Formula, Space group, Case, Functional, Remark, Result, lab value
ordered CuIn₀.₅Ga₀.₅Te₂, "I4̄2m, tetragonal", "(001) biaxial strain, ε∥ = +1.5%, ε⊥ = 0", r2SCAN, -, elastic strain energy 4.451 meV atom⁻¹; mean in-plane normal stress in the tension-positive convention 1.595 GPa, -
Zn₃Al₂O₆, "R3m, rhombohedral", -, PBEsol, without LO-TO splitting, ω_max(Γ) 725 cm-1, -
Fe₅SiAs, "P4/mmm, tetragonal", -, MACE-MPA-0 (machine-learned potential), doubtful: it relaxed to a cell whose proportions differ from the given one's by over 8%, elastic tensor component C44 74.63 GPa; Poisson's ratio from the Hill-averaged bulk and shear moduli 0.330; longitudinal sound speed in the polycrystalline material 5.425 km/s; S-wave velocity of the polycrystalline material 2.736 km/s; elastic-constant Debye temperature TD 396.3 K, -
L12 Mn₃Ge, -, (001)-plane biaxial strain: +1%, PBEsol+DMFT, -, calculated energy gap 0.00 eV, "unstrained Mn3Ge (phase not stated): band gap = 0 eV (a metal, no gap)"
Sc2Pt3Zn, P-3m1, -, HISS+SOC, -, average volume per atom 16.5 Å^3/atom, -
Ba₂SeH₂, "I4/mmm, tetragonal", -, PBEsol, -, electron band mass 0.45 m_e, -
TaNb₃PN₃, "Cm, monoclinic", -, r2SCAN, -, "theoretical density 9.132 g/cc; mean nearest-neighbour distance 2.270 Å; a-axis length 11.07 Å; b-axis length 2.956 Å; c-axis length 6.149 Å; ∠(a, c) of the conventional cell 105.7 degrees", -
Cs₂HfBr₅I, "I4mm, tetragonal", -1% [110] uniaxial strain, r2SCAN, -, "elastic strain energy 0.143 meV atom⁻¹; σ (uniaxial, tension positive) -0.120 GPa", -
Pd2AuGaSn, P3m1, -, HSE06, -, density of electronic states g(E) within roughly 0.2 eV on either side of the Fermi level 0.318 states/eV per atom, -
YScGa2N4, P4mm, on the lattice of YScIn2N4, HSE06, -, calculated energy gap 1.19 eV, -
K₂CrH₅, "P4/mmm, tetragonal", -, HISS, -, net spin moment 0.00 Bohr magnetons per atom, -
TiMoN₂, "Amm2, orthorhombic", -, PBEsol, doubtful, λe-ph 0.127; conduction-electron mean free path at 300 K 12.48 nm, -